According to ωB97M-V//ωB97X-D3(BJ), the gas-phase dissociative electron attachment e⁻ + Fe(CO)4(SMe2) → Fe(CO)3(SMe2)⁻ + CO (remark: not checked against measurements; the double hybrid and the other functionals disagree) has an E$_{th}$ (thermochemical, 0 K) of 0.11 eV. According to LC-ωPBE-D3(BJ)/SMD//B3LYP-D4, the aqueous reaction SiH(SiH$_{3}$)$_{2}$-OH + HF (Si–O cleavage, silicon cluster model) (3 additional explicit H₂O, etchant at 1 mol L⁻¹, associative reaction path) (remark: this method missed its lab check) has a complexation free energy at 25 °C (reactant complex minus separated reactants) of 20.6 kJ mol⁻¹, a Gibbs free energy of the intermediate (adduct) relative to the separated reactants at 25 °C of 60.2 kJ mol⁻¹ and a ΔG of the product complex vs. separated reactants (25 °C) of 11.3 kJ mol⁻¹. According to r²SCAN, zinc-site lithium (Li$_{\mathrm{Zn}}$) in rhombohedral ZnInGaO$_{4}$ (IGZO) in #160 (ordered approximant, net defect charge -1 e) has a diagonal element of the isotropic on-site force-constant matrix of Li of 4.2 eV/Å². At the HSE06-D3(BJ)//r2SCAN+rVV10 level, the reaction O-H* + MoO2Cl2 → O-MoO2Cl* + HCl at a full inhibitor layer of (3-aminopropyl)triethoxysilane (bound by APTES + H* → SiC7H18NO2* + C2H6O; 1.4 per nm²) on a-SiO$_{2}$ (4.1 OH/nm²) (1.45 nm² supercell) (remark: not checked against measurements; one patch of a glass that a learned potential made; the separated products may be too high; the slab has a lower form) shows an energy of the separated products relative to the separated reactants of -0.19 eV. At the r2SCAN+rVV10//rev-vdW-DF2 level, the reaction Ru(C6H6)(chd)* → Ru(chd)* + C6H6* on Ru(10-15) (chd: 1,3-cyclohexadiene) (remark: the same calculation in rev-vdW-DF2 missed its lab check; no saddle, as the path falls straight to the products) shows a barrier along the proposed path, relative to the adsorbed reactant of 0.22 eV and an E$_{max}$(proposed path) − E(gas-phase reactant) of -4.47 eV. According to DD-PBE0, F on O's site in amorphous In-Ga oxide (In:Ga = 2:1) (at an O site originally bonded to Ga at 1.90 Å, In at 2.14 Å, In at 2.20 Å, In at 2.43 Å) (remark: a learned potential made the glass; not checked against measurements; one site in one model; includes a lasting rearrangement of the glass) has an E$_{CBM}$ - E(+/-) of -1.44 eV. At the r²SCAN level, an O atom (bonded to 1 In and 3 Zn; 3.50 Å from the defect) at an O vacancy (charge 0; the missing O was bonded to 2 In and 2 Zn; nearest metals Zn at 1.6 Å, Zn at 1.7 Å, In at 1.9 Å, In at 2.6 Å and Ga at 3.4 Å) in amorphous oxide with a metal composition of In:Ga:Zn = 2:1:2 (remark: such values missed their lab check; a learned potential made the glass) shows a NQCC C_Q for ¹⁷O of -2.35 MHz and an asymmetry parameter η of the electric field gradient tensor of 0.37. At the scalar-relativistic r2SCAN level, an isolated pair of neutral As and Tc atoms (lowest electronic state found, spin-unrestricted) shows a 2M_S at R = 0.35 Å of 0.00, a 2M_S at R = 0.4 Å of 0.00, a 2M_S at R = 0.45 Å of 2, a 2M_S at R = 0.5 Å of 2, a 2M_S at R = 0.6 Å of 0.00 and a 2M_S at R = 0.7 Å of 0.00. At the r2SCAN+rVV10 level, the reaction GeH4 → GeH3* + H* on clean p(2×2)-reconstructed Si(100) surface with asymmetric dimers (1.18 nm² supercell) shows a d$_{TS}$(Ge–Si) of the bond formed in the reaction of 2.97 Å, a d$_{TS}$(H–Si) of the bond formed in the reaction of 1.60 Å, a Ge–H separation at the saddle point for the bond that breaks of 1.81 Å, a TS imaginary frequency (lower bound) of 209 cm⁻¹ and a ZPE correction to E$_{TS}$ (reference: separated reactants) of -0.01 eV. At the PBEsol on r2SCAN geometries level, magnesium interstitial in amorphous SiO$_{2}$ (charge state q = 0, lowest-energy site per supercell, averaged over supercells) (remark: not checked against measurements; a learned potential made the glass) shows an insertion energy relative to bulk Mg of 0.48 eV and an incorporation energy relative to an isolated Mg atom of -1.23 eV. According to DD-PBE0, N on O's site in amorphous Ga-Zn oxide (Ga:Zn = 1:5) (at an O site originally bonded to Zn at 1.88 Å, Zn at 1.90 Å, Ga at 1.98 Å) (remark: a learned potential made the glass; not checked against measurements, and a related check on crystals missed; one site in one model; includes a lasting rearrangement of the glass) has an O vacancy filling energy relative to ½N$_{2}$ (q = 0 empty, q = -1 filled, E$_{F}$ at the CBM, negative if exothermic) of 0.71 eV and an O vacancy filling energy relative to ½N$_{2}$ (q = +2 empty, q = -1 filled, E$_{F}$ at the CBM, negative if exothermic) of -0.84 eV. According to B3LYP-D4/C-PCM with 12 explicit outer waters, aqueous [WOF3(OH)(H2O)] (octahedral, singlet) has an average tungsten–fluorine bond length of 1.919 Å, a W–oxo bond length (avg.) of 1.713 Å, a ⟨r(W–O$_{OH}$)⟩ of 1.838 Å, a mean bond length ⟨W–O$_{w}$⟩ of 2.268 Å, a number of H-bonds donated to outer-shell waters of 3 and a n$_{HB}$ accepted from outer-shell waters of 2.